Task: estimate the GFN1-xTB (tight binding) result for In<sub>5</sub>P<sub>2</sub>As<sub>3</sub> in Imm2.
Answer: lowest zone-center optical phonon frequency (negative if imaginary) 21.79 cm-1